Calculated properties

## InMoZr₆ (R3̄, #148)
r2SCAN meta-GGA results
average net Bader charge per Zr atom: 0.57 e
average net Bader charge per Mo atom: -1.91 e
average net Bader charge per In atom: -1.52 e

## Sc₈Ni₂BaO₁₅ (Cmc2₁, #36)
r²SCAN+U results
average net Bader charge per Ba atom: 1.64 e
average net Bader charge per Ni atom: 1.26 e
average net Bader charge per Sc atom: 2.07 e
average net Bader charge per O atom: -1.38 e

## Sc3Zn2Ga3 (Cmcm)
r2SCAN meta-GGA results
average net Bader charge per Sc atom: 1.49 e
average net Bader charge per Zn atom: -0.63 e
average net Bader charge per Ga atom: -1.07 e

## Ti2V3Mn (R-3m)
r2SCAN meta-GGA results
average net Bader charge per Ti atom: 1.11 e
average net Bader charge per V atom: -0.20 e
average net Bader charge per Mn atom: -1.62 e

## LiCaBrCl2 (P21/m)
r²SCAN+rVV10 results
average net Bader charge per Li atom: 0.90 e
average net Bader charge per Ca atom: 1.60 e
average net Bader charge per Br atom: -0.82 e
average net Bader charge per Cl atom: -0.84 e

## Rb₃TeS₂ (P6̄2m, #189)
r²SCAN+rVV10 results
average net Bader charge per Rb atom: 0.80 e
average net Bader charge per Te atom: -0.77 e
average net Bader charge per S atom: -0.81 e

## Er₂LaNa₃Te₆ (C2/m, #12)
r²SCAN+rVV10 results
average net Bader charge per Na atom: 0.85 e
average net Bader charge per La atom: 1.74 e
average net Bader charge per Er atom: 1.81 e
average net Bader charge per Te atom: -1.32 e

## CoMn₃V₄ (Pmmm, #47)
r2SCAN meta-GGA results
average net Bader charge per V atom: 0.72 e
average net Bader charge per Mn atom: -0.64 e
average net Bader charge per Co atom: -0.97 e